Computed values

Calculations on ZnTlAlSe3Te (P1) (-0.5% biaxial strain in the (001) plane) with B3LYP yield a softest optical mode frequency at q = 0 (negative if unstable) of 58.64 cm^-1. With r2SCAN+rVV10, we obtain for F8In2Ta (C2/m) a softest optical mode frequency at q = 0 (negative if unstable) of -134.0 cm^-1. With PBEsol, we obtain for AgCuGeS4Zn (I-4) (lattice fixed to that of CuAgZnSnS4) a softest optical mode frequency at q = 0 (negative if unstable) of 60.68 cm^-1. With PET-OMAD-S (machine-learned potential), we obtain for MgSSe7Zn7 (P3m1) a softest optical mode frequency at q = 0 (negative if unstable) of 23.28 cm^-1, a directionally averaged lattice thermal conductivity κL at 300 K of 10.38 W m-1 K-1, a κL perpendicular to c at 300 K of 11.41 W m-1 K-1, a c-axis κ_lat at 300 K of 8.329 W m-1 K-1 and a lattice thermal conductivity (κxx + κyy + κzz)/3 at 300 K with one isotope per element of 10.80 W m-1 K-1.